Calculated properties

Within DD-r2SCAN, a native Si interstitial (Si_i) in β-trisilicon tetranitride (P63/m, No. 176) (net spin 1 μB at charge -1 and 0 μB at charge -2) (remark: such values missed their lab check) is found to have an E_rel (q = -1, from the q = -2 geometry) of 1.65 eV, a Huang-Rhys parameter for charge state -1, from the relaxed geometry of charge state -2 of 42, an effective mode energy in charge state -1, one-dimensional -1/-2 configuration coordinate of 35 meV, an E_rel (q = -2, from the q = -1 geometry) of 0.96 eV, a Huang-Rhys parameter for charge state -2, from the relaxed geometry of charge state -1 of 23 and an effective mode energy in charge state -2, one-dimensional -1/-2 configuration coordinate of 35 meV.
Mo at the Hf position (Mo_Hf) in m-hafnium dioxide (net spin 2 μB at charge -2 and 1 μB at charge -3) was studied in r2SCAN (remark: one charge is never the lowest (negative U); one charge would lose its carrier to a band; such values missed their lab check), where its E_rel (q = -2, from the q = -3 geometry) equals 1.28 eV.
Within DD-r2SCAN, Au at the Si position (Au_Si) in quartz (silicon(IV) oxide) (P3221, No. 154) (net spin 2 μB at charge +1 and 1 μB at charge 0) (remark: such values missed their lab check) is found to have an E_rel (q = +1, from the q = 0 geometry) of 1.21 eV, a Huang-Rhys parameter for charge state +1, from the relaxed geometry of charge state 0 of 48, an effective mode energy in charge state +1, one-dimensional +1/0 configuration coordinate of 19 meV, an E_rel (q = 0, from the q = +1 geometry) of 1.33 eV, a Huang-Rhys parameter for charge state 0, from the relaxed geometry of charge state +1 of 49 and an effective mode energy in charge state 0, one-dimensional +1/0 configuration coordinate of 22 meV.
Within HISS, a substitutional N atom (N_Si) in Si (elemental silicon) (net spin 0 μB at charge +1 and 1 μB at charge 0) (remark: such values missed their lab check) is found to have an E_rel (q = +1, from the q = 0 geometry) of 0.44 eV and an E_rel (q = 0, from the q = +1 geometry) of 0.53 eV.
Ni on Ga's site in wurtzite GaN (P63mc) (net spin 3 μB at charge 0 and 2 μB at charge -1) was studied in DD-r2SCAN (remark: such values missed their lab check), where its E_rel (q = 0, from the q = -1 geometry) equals 0.56 eV, its Huang-Rhys parameter for charge state 0, from the relaxed geometry of charge state -1 equals 8.9, its effective mode energy in charge state 0, one-dimensional 0/-1 configuration coordinate equals 57 meV, its E_rel (q = -1, from the q = 0 geometry) equals 0.57 eV, its Huang-Rhys parameter for charge state -1, from the relaxed geometry of charge state 0 equals 9.4 and its effective mode energy in charge state -1, one-dimensional 0/-1 configuration coordinate equals 55 meV.
Interstitial F in InGaZnO4 (P2/m) (with its cations ordered, net spin 1 μB at charge 0 and 0 μB at charge -1) was studied in HSE06 (remark: such values missed their lab check), where its E_rel (q = 0, from the q = -1 geometry) equals 0.93 eV and its E_rel (q = -1, from the q = 0 geometry) equals 1.89 eV.
Within DD-r2SCAN, P at the Si position paired with the H interstitial (P_Si–H_i) in 4H-carborundum (P63mc, No. 186) (on the quasi-cubic site of Si, net spin 0 μB at charge +2 and 1 μB at charge +1, in a metastable form at charge +1) (remark: one charge is never the lowest (negative U); it has rearranged away from the named sites; the pair isn't bound at some charges; such values missed their lab check) is found to have an E_rel (q = +2, from the q = +1 geometry) of 0.83 eV.